When Ba1 Cu1 Sc1 Se3 [Cmcm, #63] (+1.5% uniaxial deformation along [100]) is calculated with DFT-r2SCAN, the directionally averaged hole effective mass (harmonic mean) is 0.478 mₑ, the strain energy per atom is 1.574 meV/atom and the σ (uniaxial, tension positive) is 1.443 GPa.